Calculated properties

compound, symmetry, system, functional, remark, result
α-quartz GeO2, -, "F-F pair (FO–FO), charge -1, spin 1/2, about C1 symmetry, nucleus: F with 1 Ge at 1.73 Å, part of the defect, 2.58 Å from the atom with the most spin", PBEsol on HSE06 geometries, this charge is never the stable one; in a test radical the isotropic part was over 25% off the all-electron value, isotropic ¹⁹F hyperfine coupling a 355 MHz; axial ¹⁹F hyperfine coupling b (A∥ = a + 2b) 28.2 MHz
ordered Hf0.5Zr0.5O2, No. 7, "Al-F pair (AlZr–FO), polar orthorhombic phase, Hf and Zr in alternate (001) planes, charge -1, spin 1/2, on the O site with 1 Hf and 2 Zr at a mean 2.11 Å, about C1 symmetry, nucleus: F with 1 Al at 1.93 Å, 1 Hf at 2.42 Å and 1 Zr at 2.47 Å, part of the defect, 2.47 Å from the atom with the most spin", r2SCAN on HSE06 geometries, in a test radical the isotropic part was over 25% off the all-electron value, isotropic ¹⁹F hyperfine coupling a 163 MHz; axial ¹⁹F hyperfine coupling b (A∥ = a + 2b) 24.5 MHz
rutile SnO2, No. 136, "F-Zn pair (FO–ZnSn), charge 0, spin 1/2, about Cs symmetry, nucleus: F with 2 Sn at 2.11 to 2.12 Å, part of the defect, 3.33 Å from the atom with the most spin", HSE06, in a test radical the isotropic part was over 25% off the all-electron value, isotropic ¹⁹F hyperfine coupling a -2.48 MHz; axial ¹⁹F hyperfine coupling b (A∥ = a + 2b) 1.39 MHz
rutile TiO2, -, "F-F pair (FO–FO), charge +1, spin 1/2, about C1 symmetry, nucleus: F with 3 Ti at 2.12 to 2.14 Å, part of the defect, 4.06 Å from the atom with the most spin", DD-PBE0 on HSE06 geometries, this charge is never the stable one, isotropic ¹⁹F hyperfine coupling a -0.02 MHz; axial ¹⁹F hyperfine coupling b (A∥ = a + 2b) 0.69 MHz; net spin on the atom (in its Voronoi cell) 0.000 electrons
bixbyite In2O3, No. 206, "Mo-F pair (Mo_In–F_i), charge 0, spin 1, on the In site with 6 O at a mean 2.19 Å, about C1 symmetry, nucleus: F with 1 Mo at 2.07 Å, 2 In at 2.23 to 2.31 Å and 2 O at 2.33 to 2.37 Å, part of the defect, 2.07 Å from the atom with the most spin", DD-PBE0 on HSE06 geometries, -, isotropic ¹⁹F hyperfine coupling a 5.20 MHz; axial ¹⁹F hyperfine coupling b (A∥ = a + 2b) 12.6 MHz; net spin on the atom (in its Voronoi cell) 0.028 electrons
alpha-Al2O3, R-3c, "C on O's site next to F on O's site, charge 0, spin 1/2, about C1 symmetry, nucleus: F with 2 Al at 1.84 to 1.90 Å, part of the defect, 2.71 Å from the atom with the most spin", DD-PBE0 on HSE06 geometries, -, isotropic ¹⁹F hyperfine coupling a -7.56 MHz; axial ¹⁹F hyperfine coupling b (A∥ = a + 2b) 4.65 MHz; net spin on the atom (in its Voronoi cell) 0.001 electrons